* triclinic lithium cobalt oxide LiCo8O16 (space group P-1): Boltzmann equation in r²SCAN+U+rVV10 r2SCAN+U BTE mode-averaged phonon linewidth normalized by frequency at 300 K 0.77 %
* MnV2O5 (space group Cmcm), temperature: 300: Boltzmann equation in r²SCAN+U r2SCAN+U BTE mode-averaged phonon linewidth normalized by frequency at 300 K 2.90 %, proportion of κ_lat due to intermode phonon tunnelling at 300 K (Boltzmann transport, r²SCAN+U) 8.41 %